First-principles data

We ran r²SCAN on an In atom (with a share of the trapped electrons; neighbours O at 2.18, 2.24, 2.29 and 2.33 Å; nearest metal In at 3.00 Å; 2.67 Å from the defect) at an O vacancy holding one H (charge -1; as H on metal; the missing O was bonded to 3 In and 1 Ga; nearest metals In at 2.1 Å, In at 2.2 Å, Ga at 2.5 Å, In at 2.7 Å and In at 3.6 Å) in amorphous ternary oxide containing indium and gallium in a mole ratio of 3 to 1 (remark: a learned potential made the glass; it may ionize in a larger cell; metals trap two of the electrons, and in HSE06 such forms are almost never as stable as charge +1) and found that its increase in s-electron count within the atomic sphere relative to the same atom without the defect is 0.24.
When an As-for-Ga substitution in IGZO (R3m) (ordered approximant, net defect charge +2 e, 1×10²⁶ defects/m³, e-ph scattering omitted) is calculated with r2SCAN + T-matrix and Boltzmann transport (remark: this method missed its lab check on dopants that give free carriers; the defect's scattering is probably a little low; the real, disordered material conducts heat much less well), the mode-averaged phonon-defect scattering rate at ν = 0.5 THz is 0.0080 ns⁻¹.
We ran CCSD(T)//ωB97X-D3(BJ) on the gas-phase dissociative electron attachment e⁻ + PGMEA → CH3OCH2CHCH3 + OAc⁻ (parent molecule: 1-methoxy-2-propyl acetate) (remark: not checked against measurements) and found that its reaction threshold energy from thermochemistry at 0 K is 0.65 eV.
We ran rev-vdW-DF2 on an ordered monolayer of the carboxylic acid C11H5F17O2 (R-COOH → RCOO* + ½ H2, R = 1H,1H,2H,2H-perfluorodecyl) on adsorbate-free Ni(111) surface (coverage 2.4 molecules nm⁻², 1 per surface cell) (remark: this kind of calculation missed its lab check; such changes were mostly too negative) and found that its work function shift ΔΦ on coating is 0.35 eV.
We ran r2SCAN ΔSCF on the metal atom (of those within 4 Å) whose 1s level changes most at interstitial H (charge +1) in a-InGaZnO (In:Ga:Zn = 1:3:6) (remark: not checked against measurements; a learned potential made the glass; without the cell's charged background, about 0.2 eV higher per unit of positive charge; some sites aren't minima in HSE06; some sites include a lasting rearrangement of the glass) and found that its Zn 2p binding energy minus its mean value in the defect-free film (averaged over 22 Zn sites) is 0.31 eV, its lower end of the range of Zn 2p binding-energy shifts ΔE_b at 22 Zn sites (zero at the Zn mean of the film without defects) is -0.33 eV, its XPS binding-energy shift of Zn 2p from the zinc average in the defect-free film (highest value among 22 sites where the probed atom is Zn) is 1.15 eV, its average Zn 2p chemical shift for zinc bonded to 3 O (4 sites, relative to the mean zinc binding energy in the defect-free film) is 0.67 eV, its average Zn 2p chemical shift for zinc bonded to 4 O (15 sites, relative to the mean zinc binding energy in the defect-free film) is 0.28 eV and its average Zn 2p chemical shift for zinc bonded to 5 O (3 sites, relative to the mean zinc binding energy in the defect-free film) is -0.03 eV.
We ran BEEF-vdW on rev-vdW-DF2 geometries on an ordered monolayer of the thiol C8H18S (R-SH → RS* + H*, R = octyl, H* on a surface anion) on bare RuO₂(110) surface (remark: not checked against measurements; r2SCAN+rVV10's magnetism here may be an artefact; a small difference, which magnifies errors; at one density or more, a packing that reacted further is lower, so the layer may not last; at one density or more, without spin, though the layer may be magnetic) and found that its incremental reaction energy per added molecule (3.40 → 5.10 nm⁻², negative if exothermic) is -1.6 eV.
When an ordered monolayer of the carboxylic acid C11H5F17O2 (R-COOH → RCOO* + ½ H2, R = 1H,1H,2H,2H-perfluorodecyl) on bare Ti(0001) (2.25 molecules per nm², 1 per cell) is calculated with rev-vdW-DF2 (remark: this kind of calculation missed its lab check; r2SCAN+rVV10's magnetism here may be an artefact; such changes were mostly too negative; a carboxylate has bent over, and binds through its carbon too; without spin, though the layer may be magnetic), the work function shift ΔΦ on coating is -0.92 eV.
When a Si interstitial defect in sphalerite-type cadmium(II) telluride (best-case growth conditions for incorporation, μ_Si = 0 eV with the elemental standard state as zero) is calculated with r2SCAN+rVV10 with HSE06 band edges (remark: a lower state may be missing; not checked against measurements), the charge-state +3 formation energy (E_F at the VB maximum) is 1.44 eV, the charge-state +2 formation energy (E_F at the VB maximum) is 1.22 eV, the charge-state +1 formation energy (E_F at the VB maximum) is 2.38 eV, the charge-state 0 formation energy (E_F at the VB maximum) is 3.32 eV, the charge-state -1 formation energy (E_F at the VB maximum) is 5.12 eV and the charge-state -2 formation energy (E_F at the VB maximum) is 6.82 eV.